Calculated properties

Calculations on an O vacancy with added H and OH near the interface of HfO2/SiO2 on Si0.75Ge0.25(001) strained to Si (in a-SiO2, 0.1 Å from Si0.75Ge0.25/SiO2 interface 1 at the top Si0.75Ge0.25(001) surface) with HISS (remark: one site in one model; shallow levels aren't counted; a lower structure may be missing) yield a stable charge state q for EF anywhere in the Si0.75Ge0.25 band gap of 0.00 e.

Calculations on an O dangling bond (backed by one Si) near the interface of SiO2 on Si0.75Ge0.25(001) strained to Si (5.4 angstroms inside the SiO2 (amorphous) from interface 1) with HISS (remark: one site in one model; shallow levels aren't counted) yield a stable charge state q for EF anywhere in the Si0.75Ge0.25 band gap of -1 e.